1. amorphous In-Ga-Zn oxide (In:Ga:Zn = 1:2:1), O atom (bonded to 1 In, 2 Ga and 1 Zn; 3.65 Å from the defect) at interstitial H (charge +1; as a hydroxyl; nearest metals Ga at 2.5 Å, Ga at 2.5 Å, Zn at 2.9 Å, In at 3.0 Å and In at 3.9 Å): HSE06 on r²SCAN geometries (remark: such values missed their lab check; a learned potential made the glass) quadrupole coupling C_Q of ¹⁷O -3.16 MHz
2. wurtzite AlN alloyed with Be and Ge at 25% and 25% of the cation sites, respectively, fully relaxed, one Al₂₄Be₁₂Ge₁₂N₄₈ SQS, uniform switching through the layered hexagonal (P6_3/mmc) structure: r²SCAN+rVV10 volume per cation site (at the transition state) 19.16 Å³, c/a ratio (at the transition state) 1.387, computed band gap (at the transition state) 1.48 eV
3. Re [P6₃/mmc, no. 194], vacancy-mediated Mn diffusion, substitutional on the Re site, paired with V_Re: r2SCAN meta-GGA (remark: this method missed its lab check on differences between solutes) activation energy of diffusion with equilibrium vacancies 4.79 eV, activation energy of diffusion at a fixed vacancy concentration 1.54 eV
4. WO₂Cl₂(ads) → WOCl₂(ads) + O(ads) on tetragonal WSi₂(112) (Si termination, O precoverage 12.1 nm⁻²), slab cell with a surface area of 1.24 nm²: r²SCAN+rVV10//rev-vdW-DF2 (remark: the same calculation in rev-vdW-DF2 missed its lab check on clean surfaces' barriers; the surface itself rearranges; the layer rearranges into a higher form than its reference, and a lower one may exist; an adsorbed state may be short-lived; it may split as it lands; the barrier may be far too high, as the path may not begin at the reactant's lowest pose; may include a further rebuilding of the surface; only an estimate, as no saddle converged) activation barrier from the adsorbed reactant 0.25 eV
5. amorphous form of Ga₂O₃, O atom (bonded to 3 Ga; 3.65 Å from the defect) at interstitial H (charge +1; as a hydroxyl; nearest metals Ga at 2.4 Å, Ga at 2.5 Å, Ga at 2.8 Å, Ga at 3.0 Å and Ga at 3.1 Å): r2SCAN meta-GGA (remark: not checked against measurements; a learned potential made the glass; includes a lasting rearrangement of the glass; without the cell's charged background, about 0.2 eV higher per unit of positive charge; with the core hole its sign may differ) initial-state O 1s binding-energy shift (relative to its element's mean in the defect-free film) 0.96 eV, initial-state O 1s binding-energy shift (relative to the same atom without the defect) 0.06 eV
6. bare TiN(100), one impact of a neutral 25 eV H atom, incident along the normal, aimed at a point 0.1 Å from the highest Ti atom, on a line that passes 0.10 Å from Ti 0.2 Å below the top and 0.10 Å from N 2.2 Å below the top, slab at 0 K, depths below the host's highest atom, negative above it: r²SCAN molecular dynamics (remark: the pseudopotentials make the closest collision's repulsion too high; one trajectory, not a mean; leaves out the loss to the electrons, which may be larger) distance from the projectile to its nearest atom (at 5.5 fs) 1.82 Å, distance from the projectile to its nearest atom (at 6.4 fs) 2.47 Å
7. Si–N bond cleavage by aqueous H₂F₃⁻ in the silicon nitride cluster model Si(NHSiH₃)(NH₂)₂-NH₂, 3 additional explicit water molecules, 1 M etchant, associative mechanism: ωB97M-V/SMD//B3LYP-D4 (remark: this method missed its lab check; ωB97M-V's Si-N barriers are far below those from measured etch rates) gas-phase electronic part of the Gibbs energy barrier at 25 °C 23.0 kJ/mol, continuum solvation part of the Gibbs energy barrier at 25 °C 22.5 kJ/mol, zero-point part of the Gibbs energy barrier at 25 °C -13.8 kJ/mol, thermal enthalpy part of the Gibbs energy barrier at 25 °C 5.5 kJ/mol, entropic (-TΔS) part of the Gibbs energy barrier at 25 °C -13.9 kJ/mol
8. amorphous InGaZnO_x (In/Ga/Zn molar ratio 3/2/1), Ga atom (neighbours O at 1.85, 1.87, 1.99 and 2.26 Å; H at 1.57 Å; nearest metal Ga at 3.12 Å; 1.57 Å from the defect) at an O vacancy holding one H (charge -1; as H on metal; the missing O was bonded to 1 In, 2 Ga and 1 Zn; nearest metals Ga at 1.8 Å, Ga at 2.2 Å, In at 2.5 Å, Ga at 3.0 Å and Zn at 3.2 Å): LAK on r²SCAN geometries (remark: such values missed their lab check; a learned potential made the glass; it may ionize in a larger cell; metals trap two of the electrons, and in HSE06 such forms are almost never as stable as charge +1; includes a lasting rearrangement of the glass) quadrupole coupling C_Q of ⁷¹Ga 22.1 MHz, field-gradient asymmetry η 0.81